DFT results

HSE06 + SOC run on HgCdTe2 [Cm] finished: undoped conductivity over relaxation time (best conducting, 300 K) = 0.00015 ×10¹⁸ per Ω m s, undoped conductivity over relaxation time (best conducting, 600 K) = 0.035 ×10¹⁸ per Ω m s, undoped conductivity over relaxation time (best conducting, 900 K) = 0.26 ×10¹⁸ per Ω m s, undoped conductivity over relaxation time (second, 300 K) = 0.00014 ×10¹⁸ per Ω m s, undoped conductivity over relaxation time (second, 600 K) = 0.033 ×10¹⁸ per Ω m s, undoped conductivity over relaxation time (second, 900 K) = 0.24 ×10¹⁸ per Ω m s
HSE06 + SOC run on GeSi2As3 [C2/m] finished: undoped conductivity over relaxation time (best conducting, 600 K) = 7.7e-05 ×10¹⁸ per Ω m s, undoped conductivity over relaxation time (best conducting, 900 K) = 0.0068 ×10¹⁸ per Ω m s, undoped conductivity over relaxation time (second, 600 K) = 6.2e-05 ×10¹⁸ per Ω m s, undoped conductivity over relaxation time (second, 900 K) = 0.0060 ×10¹⁸ per Ω m s, undoped conductivity over relaxation time (third, 600 K) = 4.5e-05 ×10¹⁸ per Ω m s, undoped conductivity over relaxation time (third, 900 K) = 0.0040 ×10¹⁸ per Ω m s